Calculated properties

hydroxylated α-Al2O3(0001) surface with 15.3 bridging OH groups per nm², F atom (in F5W; bonded to W; accepting an H bond from O; one of 4 alike) of the adsorbed product of the step O-H* + WF6 → O-WF5* + HF, surface coverage 0.73 nm⁻² by PBEsol ΔSCF on r2SCAN+rVV10 geometries (remark: not checked against measurements; the product may have lower forms) → core-level F 1s binding-energy shift (relative to F bonded to W in gaseous WF6) -3.44 eV
α-cristobalite SiO2(101) surface with 2.4 OSi(CH3)3 and 2.4 OH groups per nm², F atom (bonded to Si of the surface; one of 2 alike) of reacted ClF3 (split into CH3Cl (with CH3 from the slab, with no bond to the surface), CH3F (with CH3 from the slab, with no bond to the surface) and 2 × F (on Si)), surface coverage 0.61 nm⁻² by r2SCAN ΔSCF on r2SCAN+rVV10 geometries (remark: not checked against measurements; one of several forms of this termination; other products may be lower) → core-level F 1s binding-energy shift (relative to F bonded to Cl in gaseous ClF3, the mean over its unlike such atoms) -2.17 eV, initial-state part of the F 1s shift (relative to F bonded to Cl in gaseous ClF3, the mean over its unlike such atoms) -2.06 eV, final-state (screening) part of the F 1s shift (relative to F bonded to Cl in gaseous ClF3, the mean over its unlike such atoms) -0.11 eV
clean CoSi2(111) with the surface stacking sequence Si/Co/Si, F atom (bonded to Si of the surface) of adsorbed atomic F, surface coverage 0.91 nm⁻² by r2SCAN ΔSCF on r2SCAN+rVV10 geometries (remark: not checked against measurements) → core-level F 1s binding-energy shift (relative to F bonded to H in gaseous HF, after adding the adsorbate-free surface's work function) -4.45 eV, initial-state part of the F 1s shift (relative to F bonded to H in gaseous HF, after adding the adsorbate-free surface's work function) 0.21 eV, final-state (screening) part of the F 1s shift (relative to F bonded to H in gaseous HF, after adding the adsorbate-free surface's work function) -4.66 eV
p(2×1)-O/Mo(110) (0.5 ML, threefold hollow), F atom (bonded to 3 Mo of the surface; one of 2 alike) of reacted XeF2 (split into Xe (with no bond to the surface) and 2 × F (on Mo)), surface coverage 0.89 nm⁻² by r2SCAN ΔSCF on r2SCAN+rVV10 geometries (remark: not checked against measurements; other products may be lower) → core-level F 1s binding-energy shift (relative to F bonded to Xe in gaseous XeF2, after adding the adsorbate-free surface's work function) -1.88 eV, initial-state part of the F 1s shift (relative to F bonded to Xe in gaseous XeF2, after adding the adsorbate-free surface's work function) 1.01 eV, final-state (screening) part of the F 1s shift (relative to F bonded to Xe in gaseous XeF2, after adding the adsorbate-free surface's work function) -2.89 eV
clean, distorted cubic TaN(100) surface, F atom (in F6Mo; bonded to Mo; one of 2 alike) of reacted MoF6 (split into F5Mo (on N and Ta) and F (on Ta)), surface coverage 0.65 nm⁻² by PBEsol ΔSCF on r2SCAN+rVV10 geometries (remark: not checked against measurements; the thin slab distorts; the surface is metastable, as it has a lower form; the slab is probably too thin, so it may be 0.4 eV off; other products may be lower) → core-level F 1s binding-energy shift (relative to F bonded to Mo in gaseous MoF6, after adding the adsorbate-free surface's work function) -6.03 eV
Ru(0001) slab with H adatoms in threefold fcc sites at full monolayer coverage, F atom (in HF, which has no bond to the surface; bonded to H) of reacted XeF2 (split into Xe (with no bond to the surface), F (on Ru) and HF (with H from the slab, with no bond to the surface)), surface coverage 0.99 nm⁻² by r2SCAN ΔSCF on r2SCAN+rVV10 geometries (remark: not checked against measurements; other products may be lower) → core-level F 1s binding-energy shift (relative to F bonded to Xe in gaseous XeF2, after adding the adsorbate-free surface's work function) -0.59 eV, initial-state part of the F 1s shift (relative to F bonded to Xe in gaseous XeF2, after adding the adsorbate-free surface's work function) -0.44 eV, final-state (screening) part of the F 1s shift (relative to F bonded to Xe in gaseous XeF2, after adding the adsorbate-free surface's work function) -0.15 eV
bare Si(100) slab with p(2×2) dimer buckling, F atom (bonded to Si of the surface) of reacted SiF4 (split into F3Si (on Si) and F (on Si)), surface coverage 0.85 nm⁻² by r2SCAN ΔSCF on r2SCAN+rVV10 geometries (remark: not checked against measurements; other products may be lower) → core-level F 1s binding-energy shift (relative to F bonded to Si in gaseous SiF4) -4.06 eV, initial-state part of the F 1s shift (relative to F bonded to Si in gaseous SiF4) -1.00 eV, final-state (screening) part of the F 1s shift (relative to F bonded to Si in gaseous SiF4) -3.06 eV
bare NiAl(110), F atom (bonded to Si; one of 2 alike) of intact adsorbed SiF2, coverage 1.08 per nm² by PBEsol ΔSCF on r2SCAN+rVV10 geometries (remark: not checked against measurements) → core-level F 1s binding-energy shift (relative to F bonded to Si in gaseous SiF2, after adding the adsorbate-free surface's work function) -2.89 eV
am-HfO2 with a surface OH concentration of 6.7 per nm², F atom (bonded to Xe; accepting an H bond from O) of intact adsorbed XeF2, surface coverage 0.84 nm⁻² by PBEsol ΔSCF on r2SCAN+rVV10 geometries (remark: not checked against measurements; one small patch, and a learned potential made the glass; at best metastable, as a reacted form is lower; less sure, as electrons probably drifted into a level that the hole pulls down) → core-level F 1s binding-energy shift (relative to F bonded to Xe in gaseous XeF2) -1.55 eV
W(110) (clean surface), F atom (bonded to Hf, and to W of the surface; one of 3 alike) of intact adsorbed HfF4, surface coverage 0.88 nm⁻² by r2SCAN ΔSCF on r2SCAN+rVV10 geometries (remark: not checked against measurements) → core-level F 1s binding-energy shift (relative to F bonded to Hf in gaseous HfF4, after adding the adsorbate-free surface's work function) -2.85 eV, initial-state part of the F 1s shift (relative to F bonded to Hf in gaseous HfF4, after adding the adsorbate-free surface's work function) 0.30 eV, final-state (screening) part of the F 1s shift (relative to F bonded to Hf in gaseous HfF4, after adding the adsorbate-free surface's work function) -3.15 eV
amorphous Si3N4 with 4.3 NH2 and 4.3 NH per nm², F atom (bonded to W; one of 5 alike) of intact adsorbed WF6, coverage 0.86 per nm² by PBEsol ΔSCF on r2SCAN+rVV10 geometries (remark: not checked against measurements; one small patch, and a learned potential made the glass; the surface is metastable, as it has a lower form; partly dissociated, with a bond stretched by over 18%; less sure, as electrons probably drifted into a level that the hole pulls down) → core-level F 1s binding-energy shift (relative to F bonded to W in gaseous WF6) -4.24 eV
clean RuAl(110) slab, F atom (bonded to C; one of 2 alike) of intact adsorbed CF3, surface coverage 1.00 nm⁻² by RPBE ΔSCF on r2SCAN+rVV10 geometries (remark: not checked against measurements; at best metastable, as a reacted form is lower) → core-level F 1s binding-energy shift (relative to F bonded to H in gaseous HF, after adding the adsorbate-free surface's work function) -3.70 eV
Cu(111) (clean surface), F atom (bonded to 3 Cu of the surface; one of 2 alike) of reacted NF3 (split into FN (on Cu) and 2 × F (on Cu)), surface coverage 1.14 nm⁻² by RPBE ΔSCF on r2SCAN+rVV10 geometries (remark: not checked against measurements; other products may be lower) → core-level F 1s binding-energy shift (relative to F bonded to N in gaseous NF3, after adding the adsorbate-free surface's work function) -6.97 eV
Rh(111) (clean surface), F atom (bonded to C; one of 2 alike) of intact adsorbed CF2, surface coverage 1.01 nm⁻² by PBEsol ΔSCF on r2SCAN+rVV10 geometries (remark: not checked against measurements) → core-level F 1s binding-energy shift (relative to F bonded to C in gaseous CF2, after adding the adsorbate-free surface's work function) -4.72 eV
Si2N2O (space group Cmc21), F on O's site next to F on O's site, charge 0, atom: F with 2 Si at 1.76 to 1.81 Å, part of the defect by r2SCAN ΔSCF (remark: such values missed their lab check, which had only other elements) → core-level F 1s binding-energy shift (relative to F on O's site at charge +1) -0.76 eV, initial-state part of the F 1s shift (relative to F on O's site at charge +1) -0.73 eV, final-state (screening) part of the F 1s shift (relative to F on O's site at charge +1) -0.03 eV
Ir(111), with a quarter layer of O in fcc hollows (2×2), F atom (bonded to Ir of the surface) of intact adsorbed ClF3, coverage 0.98 per nm² by RPBE ΔSCF on r2SCAN+rVV10 geometries (remark: not checked against measurements; partly dissociated, with a bond stretched by over 18%; at best metastable, as a reacted form is lower) → core-level F 1s binding-energy shift (relative to F bonded to Cl in gaseous ClF3, 1.71 Å from its heavy neighbour, after adding the adsorbate-free surface's work function) -4.14 eV